DFT results

O interstitial near the Ge(001) interface with Al2O3, 0.5 Å into the Ge from interface 2, the lower (001) face of Ge against Al2O3, bonded to 3 Ge at charge 0, bonded to 1 Al + 2 Ge at charge -2; HSE (remark: one site in one model; the defect moves or rebonds away from this site; this method missed its lab check); one third of the trace of the 73Ge hyperfine tensor A, atom with the most spin, charge state -1 -161.4 MHz
interstitial H near the interface of SiO2 on relaxed Si0.25Ge0.75(001), within amorphous SiO2, 2.8 Å off interface 2, attached to 1 Ge in charge state q = +1, to 1 H in charge state q = -1; HSE (remark: one site in one model; the defect moves or rebonds away from this site; this method missed its lab check); one third of the trace of the 73Ge hyperfine tensor A, atom with the most spin, charge state 0 -168.1 MHz
interstitial H near the interface of GeO2 on Ge(111), 1.2 Å into the amorphous GeO2 from interface 1, bonded to 1 O at charge +1, bonded to 1 O at charge -1; HSE (remark: one site in one model; the H stays a proton, with its electrons on the stack's own atoms; this method missed its lab check); one third of the trace of the 73Ge hyperfine tensor A, atom with the most spin, charge state 0 -248.6 MHz